First-principles data

hydroxylated monoclinic HfO2(-111), with 2.3 terminal OH and 2.3 bridging OH per nm², Hf atom (in C9H24HfN3; bonded to 3 N, and to 2 O of the surface) of the adsorbed product of the step O-H* + Hf(NEtMe)4 → O-Hf(NEtMe)3* + HNEtMe, coverage 0.76 per nm² by PBEsol ΔSCF on r2SCAN+rVV10 geometries (remark: its lab check passed, but had no case like this; its calibration, in a metal, may not carry over; the product may have lower forms; less sure for a transition metal in a compound) -> Hf 4f7/2 binding energy (referenced to the vacuum level of the adsorbate-free surface, calibrated to one measured line) 20.32 eV